Simulation summary

With rev-vdW-DF2, we obtain for Hf(HCl)Cp2(NH)Cl adsorbed on Hf/N-terminated HfN(100) (remark: an adsorbate's ring lies on the surface, and has nearly left its metal) a longest Hf-C bond length in the adsorbate of 2.72 Å, a longest Hf-H bond length in the adsorbate of 2.20 Å, a longest C-H bond length in the adsorbate of 1.18 Å, a longest Hf-Cl bond length in the adsorbate of 2.90 Å, an intra-adsorbate Cl–H bond length of 1.31 Å and an intra-adsorbate Hf–N bond length of 2.02 Å.